Computed values

Q: What does rev-vdW-DF2 give for the CH3CH2OH adsorbate on Ir(111) with an existing adlayer of 1.9 C5H4Me per nm² (periodic surface cell of 1.61 square nanometres)?
A: The longest C-H bond length within the adsorbate is 1.11 Å, the C-C bond length within the adsorbate is 1.51 Å, the C-O bond length within the adsorbate is 1.45 Å and the O-H bond length within the adsorbate is 0.99 Å.

Q: What does rev-vdW-DF2 give for CH2CHCH2 adsorbed on the Al(CH3)-precovered (5.9 nm⁻²), Al/Ir-terminated IrAl(110) surface (periodic surface cell of 1.02 square nanometres)?
A: The longest C-H bond length within the adsorbate is 1.10 Å and the C-C bond length within the adsorbate is 1.39 Å.